With r²SCAN+U, we obtain for CrRhF6 [P312] a volume of 11.2 Å³ per atom. Calculations on Ca2ZrSnN4 [R-3m, #166] with r²SCAN+rVV10 yield a density of 5.50 g/cm³, an energy above competing phases of 0 meV/atom and a cohesive energy of 5.40 eV/atom.